{"formula": "MgHgSe2", "sg": "P3m1, No. 156", "case": "Vac_Mg center", "xc": "r2SCAN+rVV10 with HSE06 band edges", "zero-phonon line (ZPL) for electron capture at q = -1 [eV]": 0.52, "lattice relaxation energy for electron capture by the -1 charge state [eV]": 0.51, "mean phonon energy ħω for electron capture at q = -1 [meV]": 22, "lower bound to the Huang-Rhys S factor for electron capture at a centre in charge state -1": 23.5, "classical nonradiative multiphonon (NMP) barrier for electron capture in charge state -1 [eV]": 0.00}
{"formula": "Na3Fe(CO3)(PO4)", "sg": "P21/m", "case": "(010) surface, ending in half a plane of Na over O, from the bulk band edges", "xc": "r2SCAN+U", "E_vac − E_CBM [eV]": 0.27}